We ran DFT-r2SCAN on Co6 Mo1 Ni3 Ti2 in #160 and found that its absolute value of eQV_zz/h at the nickel nucleus is 8.66 MHz and its highest ν_NQR(Ni) is 4.44 MHz.
We ran DFT-r2SCAN on Fe1 Mo2 Nb3 in #65 (remark: metallic, and in good metals electrons carry most of the heat) and found that its ratio of bulk to shear moduli (K/G) is 2.90, its longitudinal wave velocity is 5.67 km s⁻¹, its shear wave velocity is 2.76 km s⁻¹, its Debye velocity is 3.10 km s⁻¹, its θD is 365 K and its κL,min is 0.97 W m⁻¹ K⁻¹.
When Cu5Zn8 in I-43m is calculated with DFT-r2SCAN, the Cu 3d orbital occupancy per atom is 9.8, the DOS-weighted average of E − EF over occupied Cu 3d states is -3.39 eV, the Zn 3d orbital occupancy per atom is 10 and the DOS-weighted average of E − EF over occupied Zn 3d states is -7.74 eV.
When Ce1 Rb3 S6 Y2 in #12 is calculated with r²SCAN+rVV10, the electron effective mass along [010] is 0.69 m_e, the conduction-band effective mass 6° off the bc-plane normal is 0.70 m_e and the effective electron mass at 6° to the c direction is 0.75 m_e.
We ran r²SCAN+rVV10 on Ba3 Ge1 O1 in #74 and found that its Ba 5p orbital occupancy per atom is 5.9, its barycentre of the filled part of the Ba 5p band referenced to the valence band edge Ev is -13.98 eV, its Ge 4s orbital occupancy per atom is 1.7, its barycentre of the filled part of the Ge 4s band referenced to the valence band edge Ev is -7.17 eV, its Ge 4p orbital occupancy per atom is 4.2 and its barycentre of the filled part of the Ge 4p band referenced to the valence band edge Ev is -1.02 eV.
We ran r²SCAN+rVV10 on Cs2CeAs2O6 in C2/m and found that its formation energy from the elements is -2.19 eV atom⁻¹.
We ran DFT-r2SCAN on HfTaNb6 in Amm2 and found that its Nb–Nb nearest-neighbor distance is 2.80 Å, its distance between the nearest hafnium and niobium atoms is 2.88 Å and its distance between the nearest tantalum and niobium atoms is 2.88 Å.
We ran DFT-r2SCAN on Cu1 Nb3 Se6 in #193 and found that its plasma frequency is 2.46 eV, its root mean square (RMS) electron velocity on the Fermi surface is 2.71 ×10⁵ m/s, its λ × ρ0 is 22.7 ×10⁻¹⁶ Ω m², its minimum plasma frequency is 1.26 eV, its ωp,max is 2.88 eV and its ρ × λ (best axis) is 16.6 ×10⁻¹⁶ Ω m².